Within PET-OMat-S+D3(BJ) (machine-learned potential), WS2 [P63/mmc, #194] (+1.2% biaxial strain in the (0001) plane) is found to have an energy relative to the unstrained cell of 4.223 meV/atom and a mean in-plane stress, positive in tension of 3.145 GPa.

Within PBE+U, K2Ni4Zn2O7 [P42/mnm, #136] is found to have a magnetic moment of 0.00 μB/atom.

Lu3Cr6NiC2 [Cmcm, #63] was studied in DFT-PBE, where its volume equals 14.1 Å³/atom.

Within DFT-PBE, an atomically thin sheet of WMoSe4 (+0.75% uniaxial strain in its plane, at right angles to a shortest lattice vector) (remark: without LO-TO splitting) is found to have a highest zone-center phonon of 332 cm-1.

Li2CrF6 [P42/mnm, #136] (-0.5% uniaxial strain along [001]) was studied in vdW-DF-C09, where its magnetic moment equals 0.22 μB/atom.

InGa7P8 [P3m1, #156] (+3% biaxial strain in the (0001) plane) was studied in HSE06@PBE, where its computed band gap equals 1.33 eV.

Within DFT-PBE, RuP2 [Pnnm, #58] (on the lattice of RuAs2) is found to have an elastic Debye temperature of 543.8 K.

Sc2AsPO8 [I-4m2, #119] (+2% uniaxial strain along [100]) was studied in optB88-vdW, where its hole mass (harmonic mean over directions) equals 2.946 m_e.

Within EAM (force field), CoNiCu [Cm, #8] (-1% uniaxial strain along [010]) is found to have a volume of 11.3 Å³/atom.

AgCu2Sn [P-6m2, #187] (-1.6% biaxial strain in the (0001) plane) was studied in DFT (LDA), where its volume equals 16.6 Å³/atom.

Within PET-OMAD-S (machine-learned potential), GaY2N3 [P3m1, #156] is found to have a formation energy of -1.11 eV/atom.

Within PET-OMat-S (machine-learned potential), Fe3CoPdNi [P4mm, #99] is found to have a lowest optical phonon at the zone centre (negative if imaginary) of 113.6 cm⁻¹.